Task: estimate the PET-OMAD-S (machine-learned potential) result for the (100) face of orthorhombic ordered Sn₀.₅Ge₀.₅ (Pmma) (8.6 Å film with H-terminated surfaces).
Answer: surface formation energy with respect to the bulk and H₂ molecules 0.349 J m-2

Q: What does DFT-PBE give for the (112̄0) face of 2H-SiC (P6₃mc) (6.2 Å film with H-terminated surfaces)?
A: The surface formation energy with respect to the bulk and H₂ molecules is -0.036 J m-2.

Q: What does DFT-r2SCAN give for the (111) face of diamond-cubic Ge (9.8 Å film with H-terminated surfaces) (remark: doubtful: it includes the strain energy of another functional's geometry)?
A: The surface formation energy with respect to the bulk and H₂ molecules is 0.306 J m-2.

Task: estimate the DFT (LDA) result for the (110) face of zinc-blende Si₀.₅Ge₀.₅ (9.9 Å film with H-terminated surfaces).
Answer: surface formation energy with respect to the bulk and H₂ molecules 0.190 J m-2